Computed values

r2SCAN+U run on Fe(SeO4)(OH) in Cc, #9 finished: D_calc = 3.89 g cm⁻³
GGA-PBE run on PdGeF8 in Imm2 finished: V/N = 12.8 A^3/atom
r²SCAN run on BaPd2Ag3 in P6/mmm, #191 finished: net magnetization = 0.00 μ_B/atom
r²SCAN run on Co2RuPd2 in I4/mmm finished: net magnetization = 0.00 μ_B/atom
r²SCAN run on Zr2Cu2Be15 in R-3m, #166 finished: net magnetization = 0.00 μ_B/atom
HSE run on half-Heusler LiZnAs finished: V/N = 17.4 A^3/atom
r²SCAN run on Y3Ge in Cmcm, #63 finished: highest magnetic moment on any atom = 0.25 μB, magnetisation μ0M = 0.00 T, absolute DOS spin polarization at EF = 0.0 %, energetic preference for ferromagnetism over the lowest-lying alternative ordering = -27 meV per magnetic atom
r²SCAN run on Co5Ni3 in P4/mmm, #123 finished: net magnetization = 1.42 μ_B/atom
r²SCAN run on RbSrF3 in R3c, #161 finished: net magnetization = 0.00 μ_B/atom
r2SCAN+rVV10 run on LuInTe2 in P6_3/mmc, #194 finished: heat of formation = -1.05 eV per atom
r²SCAN run on Na2BeP in P4/nmm, #129 finished: V/N = 20.4 A^3/atom
r²SCAN run on Fe3Co in P4/mmm, #123 finished: V/N = 11.5 A^3/atom